{"compound": "clean copper (111) surface", "system": "reaction HfCp(NMe2)3 → Hf(C5H5)(NMe2)2* + NMe2* (HfCp(NMe2)3 = (cyclopentadienyl)tris(dimethylamido)hafnium) at a full inhibitor layer of thiophene (bound by thiophene → C4H3S* + ½ H2; 4.7 per nm²), less one molecule per cell,, 1.48 nm² periodic slab model", "method": "r2SCAN+rVV10", "remark": "a surface atom is drawn up, over an unknown barrier; an unconfirmed saddle; the inhibitors move aside, over an unknown barrier", "transition-state Bader charge of the reacting Hf atom [e]": 2.27, "transition-state Bader charge of the reacting N atom [e]": -1.17}
{"compound": "clean ruthenium (0001) surface", "system": "reaction Ru(tmm)(CO)3 → Ru(tmm)(CO)3* (between the inhibitors; Ru(tmm)(CO)3 = tricarbonyl(trimethylenemethane)ruthenium) at a full inhibitor layer of (3-aminopropyl)triethoxysilane (bound by APTES → SiC9H22NO3* + ½ H2; 1.3 per nm²), 1.57 nm² periodic slab model", "method": "rev-vdW-DF2//r2SCAN+rVV10", "remark": "not checked against measurements; the top may be a constrained point on the way into the layer", "apparent barrier (transition state vs. separated reactants) [eV]": -0.02, "Ea from the adsorbed state [eV]": 0.46}
{"compound": "bare TiN(100)", "system": "inhibitor layer of phenol (bound by phenol → C6H5O* + ½ H2), 1.78 nm² cell, 0.6 molecules per nm²", "method": "r2SCAN+rVV10", "remark": "its electronic state is in doubt", "average length of the O–Ti bonds anchoring the molecules to the surface [Å]": 2.00, "mean fragment charge (Bader) for the largest adsorbed piece of a molecule [e]": -0.73, "shift in the slab cell's dipole moment on inhibitor coverage, relative to the uninhibited surface (positive end towards vacuum counted as positive) [e Å]": -0.28}
{"compound": "Si0.5Ge0.5(100) surface with each dimer's Si bearing OH and its Ge bearing H, on alternate sides of the dimer row", "system": "reaction Ru(tmm)(CO)3 → Ru(tmm)(CO)2* + CO (Ru(tmm)(CO)3 = tricarbonyl(trimethylenemethane)ruthenium) at a full inhibitor layer of (dimethylamino)trimethylsilane (bound by SiMe3(NMe2) + H* → SiC3H9* + C2H7N; 3.3 per nm²), less one molecule per cell,, 1.22 nm² periodic slab model", "method": "rev-vdW-DF2//r2SCAN+rVV10", "remark": "not checked against measurements; a spectator ligand has slipped on or left its metal; from a constrained structure, not a true saddle; one random arrangement of the alloy; the constraint may raise the top; the true top may be higher", "apparent barrier (transition state vs. separated reactants) [eV]": 1.63, "Ea from the adsorbed state [eV]": 2.09, "ΔETS, inhibited minus uninhibited surface, each at its best site [eV]": 0.54}
{"compound": "Si(100)-(2×1), with one NH2 and one H on each dimer, and every NH2 on the same side of the row", "system": "reaction N-H* + MoO2Cl2 → N-MoO2Cl* + HCl at a full inhibitor layer of butanethiol (bound by BuSH + NH2* → C4H9S* + NH3; 3.4 per nm²), less one molecule per cell,, 1.18 nm² cell", "method": "HSE06-D3(BJ)//r2SCAN+rVV10", "remark": "not checked against measurements; an unconfirmed saddle", "apparent barrier (transition state vs. separated reactants) [eV]": -0.06, "Ea from the adsorbed state [eV]": 1.27, "ΔETS, inhibited minus uninhibited surface, each at its best site [eV]": 0.77}
{"compound": "a-HfO2 with an OH site density of 6.7 sites/nm²", "system": "reaction [C3H7O]* + HfCl4 → Cl* + [C3H7O]HfCl3 at a full inhibitor layer of isopropanol (bound by iPrOH + OH* → C3H7O* + H2O; 5.0 per nm²), supercell area 1.19 nm², p_gas = 10 Pa", "method": "transition-state theory on ωB97M-V//r2SCAN+rVV10", "remark": "not checked against measurements; from a constrained structure, not a true saddle; one patch of a glass that a learned potential made; other bonds change too; the top may be a constrained point on the way into the layer; with estimated vibrations", "log10 of the net rate per site in s⁻¹ at 150 °C, for this reaction in the absence of competing ones": -5.2, "log10 of the net rate per site in s⁻¹ at 250 °C, for this reaction in the absence of competing ones": -4.4, "log10 of the net rate per site in s⁻¹ at 350 °C, for this reaction in the absence of competing ones": -3.8}
{"compound": "OH-terminated disordered RuO2 layer on Ru(0001) at 3.8 OH/nm², modelling native ruthenium oxide", "system": "reaction [C4H12NSi]* + Ru(EtCp)2 → EtCp* + [C4H12NSi]Ru(EtCp)* (Ru(EtCp)2 = bis(ethylcyclopentadienyl)ruthenium) at a full inhibitor layer of bis(dimethylamino)dimethylsilane (bound by SiMe2(NMe2)2 + H* → SiC4H12N* + C2H7N; 1.9 per nm²), less one molecule per cell,, supercell area 1.57 nm², p_gas = 10 Pa", "method": "transition-state theory on optB88-vdW//r2SCAN+rVV10", "remark": "not checked against measurements; a structure isn't fully relaxed; from a constrained structure, not a true saddle; its electronic state is in doubt; one patch of a glass that a learned potential made; with estimated vibrations", "log10 of the forward rate constant from the adsorbed state (s⁻¹) at 250 °C": -34.0}
{"compound": "bare W-terminated WC(0001)", "system": "tetrakis(dimethylamido)hafnium adsorbed on a full inhibitor layer of aniline (bound by aniline → C6H6N* + ½ H2; 3.4 per nm²), less one molecule per cell,, 0.88 nm² periodic slab model", "method": "transition-state theory on optB88-vdW//r2SCAN+rVV10", "remark": "not checked against measurements; crowded by its periodic images; the layer has a lower form; with estimated vibrations", "Arrhenius parameter Ea of molecular desorption at 250 °C [eV]": 1.26, "150 °C rate constant for desorption as the intact molecule, as log10(k/s⁻¹)": 4.1, "250 °C rate constant for desorption as the intact molecule, as log10(k/s⁻¹)": 7.0, "350 °C rate constant for desorption as the intact molecule, as log10(k/s⁻¹)": 8.9}
{"compound": "4H-SiC(0001), with one H on each top Si atom", "system": "reaction Mo(PhEt)2 → Mo(PhEt)* + PhEt (Mo(PhEt)2 = bis(ethylbenzene)molybdenum), 0.98 nm² cell, gas at 10 Pa", "method": "transition-state theory on HSE06-D3(BJ)//r2SCAN+rVV10", "remark": "r2SCAN+rVV10 missed its lab check on sticking probabilities; a lower path may exist; on the hexagonally stacked one of this polytype's two terraces", "log kb (base 10, backward reaction, s⁻¹) at 250 °C": 8.4}
{"compound": "dried amorphous SiO2, with strained, exposed Si and 1.4 free OH per nm²", "system": "reaction [C6H5N]H* + Ru(EtCp)2 → [C6H5N]Ru(EtCp)* + EtCpH (Ru(EtCp)2 = bis(ethylcyclopentadienyl)ruthenium) at a full inhibitor layer of aniline (bound by aniline → C6H6N* + H*; 1.4 per nm²), less one molecule per cell,, 1.45 nm² cell", "method": "ωB97M-V//r2SCAN+rVV10", "remark": "not checked against measurements; one patch of a glass that a learned potential made; the slab has a lower form", "apparent barrier (transition state vs. separated reactants) [eV]": 2.09, "reaction energy with the products still adsorbed, referenced to the separated reactants [eV]": 0.95, "reaction energy from the separated reactants to the separated products [eV]": 2.20}
{"compound": "clean tungsten (110) surface", "system": "reaction Zr(NMe2)4 → C8H23N4Zr* + H* (by C-H scission; Zr(NMe2)4 = tetrakis(dimethylamido)zirconium) at a full inhibitor layer of butanethiol (bound by BuSH → C4H9S* + ½ H2; 6.1 per nm²), 1.48 nm² periodic slab model", "method": "optB88-vdW//r2SCAN+rVV10", "remark": "not checked against measurements; from a constrained structure, not a true saddle", "apparent barrier (transition state vs. separated reactants) [eV]": 6.65, "Ea from the adsorbed state [eV]": 7.33, "ΔETS, inhibited minus uninhibited surface, each at its best site [eV]": 9.73}
{"compound": "AlN(0001), with NH2 on three in four of the top Al atoms and NH3 on the rest, carrying the product of N-H* + Ru(EtCp)(NC4H4) → N-Ru(EtCp)* + pyrrole", "system": "H2 adsorbed, 1.00 nm² periodic slab model", "method": "rev-vdW-DF2//r2SCAN+rVV10", "remark": "not checked against measurements; the polar slab has an unscreened field; the precursor's own reaction is doubtful", "E_ads of the molecule (negative = bound) [eV]": -0.08}
{"compound": "bare amorphous Al2O3 surface", "system": "reaction Ru(PhEt)(Et-chd) → Ru(PhEt)* + Et-chd (Ru(PhEt)(Et-chd) = (1-ethyl-1,4-cyclohexadiene)(ethylbenzene)ruthenium), supercell area 1.11 nm², p_gas = 10 Pa", "method": "transition-state theory on r2SCAN+rVV10", "remark": "this method missed its lab check on sticking probabilities; a higher saddle may lie on the way; a lower path may exist; crowded by its periodic images; includes a rearrangement of the surface; one patch of a glass that a learned potential made; the saddle may be that of another motion", "Arrhenius activation energy of the reaction from the adsorbed state at 250 °C [eV]": 1.89, "log10(ν / s⁻¹) of the reaction out of the adsorbed state at 250 °C": 15.7, "log10 of the forward rate constant from the adsorbed state (s⁻¹) at 250 °C": -2.5}
{"compound": "hydroxylated m-ZrO2(-111) slab carrying 4.5 bridging OH per nm²", "system": "tris(acetylacetonato)ruthenium adsorbed, supercell area 1.33 nm², p_gas = 10 Pa", "method": "transition-state theory on HSE06-D3(BJ)//r2SCAN+rVV10", "remark": "not checked against measurements; a lower, reacted state exists", "log10 of the equilibrium site occupancy (fraction of sites) by the intact molecule at 250 °C, neglecting reactions": -1.7}
{"compound": "β-Si3N4(0001) with 6.0 Si-H and 6.0 NH per nm²", "system": "bis(ethylcyclopentadienyl)ruthenium adsorbed, 1.50 nm² cell", "method": "transition-state theory on rev-vdW-DF2//r2SCAN+rVV10", "remark": "not checked against measurements", "Arrhenius parameter Ea of molecular desorption at 250 °C [eV]": 0.57, "150 °C rate constant for desorption as the intact molecule, as log10(k/s⁻¹)": 10.5, "250 °C rate constant for desorption as the intact molecule, as log10(k/s⁻¹)": 11.8, "350 °C rate constant for desorption as the intact molecule, as log10(k/s⁻¹)": 12.7}
{"compound": "wurtzite CoO(0001) with 5.7 bridging OH per nm² (a model of cobalt's native oxide)", "system": "reaction Ru(tmm)(CO)3 → Ru(tmm)(CO)2* + CO (Ru(tmm)(CO)3 = tricarbonyl(trimethylenemethane)ruthenium) at a full inhibitor layer of butanethiol (bound by BuSH + OH* → C4H9S* + H2O; 5.7 per nm²), less one molecule per cell,, 1.40 nm² cell", "method": "r2SCAN+rVV10", "transition-state Bader charge of the reacting O atom [e]": -1.19, "transition-state Bader charge of the reacting Ru atom [e]": 0.92, "transition-state Bader charge of the reacting C atom [e]": 1.10}